{"formula": "vitreous TiO2", "case": "reaction Ti-O + NH3 → Ti-NH2 + H-O of one molecule with one Ti-O bond, at the TS for cleavage of one typical Ti–O bond (length 1.82 Å, Ti–O–Ti angle 146°, Ti center bound to 5 O, departing O to 2 Ti)", "xc": "r²SCAN+rVV10", "remark": "a learned potential made the glass; other bonds change too; the attacked bond doesn't fully break", "q_Bader(attacked Ti) [e]": 2.29, "Bader effective charge of the departing O atom [e]": -1.22, "Bader effective charge of the N atom originating from the molecule [e]": -1.33, "Bader charge q(H) of the transferred atom [e]": 0.57}
{"formula": "vitreous SrTiO3", "case": "reaction Ti-O + H2O → Ti-OH + H-O of one molecule with one Ti-O bond, at one 1.76 Å bond picked for a low transition state, with the attacked Ti bonded to 5 O, and the leaving O to 1 Ti and 2 Sr at angles of 96° and 141° to the bond, with the molecule beside it, before it reacts", "xc": "r²SCAN+rVV10", "remark": "a learned potential made the glass; other bonds change too", "q_Bader(attacked Ti) [e]": 2.22, "Bader effective charge of the departing O atom [e]": -1.24, "Bader effective charge of the O atom originating from the molecule [e]": -1.40, "Bader charge q(H) of the transferred atom [e]": 0.66}